Simulation summary

formula  symmetry  system  method  remark  result
YCuSnS3  P21/m  +3% biaxial strain in the (001) plane, other dimensions held  PET-OMAD-S (machine-learned potential)  -  energy relative to the unstrained cell 10.76 meV/atom; mean in-plane stress, positive in tension 2.598 GPa
tetragonal intermetallic W3Mo3Pt2  #115  +1.2% biaxial strain in the (001) plane  EAM (force field)  -  energy relative to the unstrained cell 1.196 meV/atom; mean in-plane stress, positive in tension 0.902 GPa
tetragonal Li2CN2  #139  +1% biaxial strain in the (001) plane, other dimensions held  PET-OMat-S (machine-learned potential)  -  energy relative to the unstrained cell 0.689 meV/atom; mean in-plane stress, positive in tension 0.903 GPa
cubic intermetallic MnAl  #221  +1.6% biaxial strain in the (001) plane  r2SCAN  doubtful  energy relative to the unstrained cell 2.326 meV/atom; mean in-plane stress, positive in tension 1.494 GPa
orthorhombic intermetallic BaIr2Ga5  #71  +1.5% shear strain between [001] and [100]  PET-OMAD-S (machine-learned potential)  -  energy relative to the unstrained cell 0.351 meV/atom; shear stress 0.368 GPa
trigonal Pt2TiSe3Te3  #157  -1.2% biaxial strain in the (0001) plane  r²SCAN+D3(BJ)  -  energy relative to the unstrained cell 2.063 meV/atom; mean in-plane stress, positive in tension -1.140 GPa
Nb3B4  Immm  +2% biaxial strain in the (100) plane  HSE12s  -  energy relative to the unstrained cell 16.53 meV/atom; mean in-plane stress, positive in tension 12.25 GPa
orthorhombic intermetallic SrIrNi  #74  +1.6% uniaxial strain along [100]  PET-OMat-S (machine-learned potential)  -  energy relative to the unstrained cell 2.452 meV/atom; uniaxial stress, positive in tension 2.659 GPa
monoclinic Cs2H2Te  #15  -1% biaxial strain in the (010) plane  r2SCAN  -  energy relative to the unstrained cell 0.410 meV/atom; mean in-plane stress, positive in tension -0.181 GPa
scheelite-type BaMoO4  I41/a  +1.5% biaxial strain in the (001) plane  PBEsol  -  energy relative to the unstrained cell 2.179 meV/atom; mean in-plane stress, positive in tension 1.492 GPa
trigonal ZnHg3S2Se2  #156  +1% uniaxial strain along [1-100], other dimensions held  Stillinger-Weber (force field)  -  energy relative to the unstrained cell 0.772 meV/atom; uniaxial stress, positive in tension 0.971 GPa
zinc-blende MgSe  #216  +1.5% biaxial strain in the (001) plane  LDA  -  energy relative to the unstrained cell 1.421 meV/atom; mean in-plane stress, positive in tension 0.586 GPa
K2UO4  I4/mmm  +2% biaxial strain in the (100) plane  r2SCAN  -  energy relative to the unstrained cell 6.319 meV/atom; mean in-plane stress, positive in tension 2.688 GPa
CsAgS3  C2/c  -1% biaxial strain in the (001) plane  PET-OMat-S (machine-learned potential)  -  energy relative to the unstrained cell 0.291 meV/atom; mean in-plane stress, positive in tension -0.152 GPa
orthorhombic titanium nickel silicide TiNi2Si6  #71  +2% biaxial strain in the (010) plane, other dimensions held  MACE-MPA-0 (machine-learned potential)  -  energy relative to the unstrained cell 8.160 meV/atom; mean in-plane stress, positive in tension 4.389 GPa
α-V2Mg2O7  #14  -3% uniaxial strain along [010]  PBEsol  -  energy relative to the unstrained cell 4.486 meV/atom; uniaxial stress, positive in tension -4.027 GPa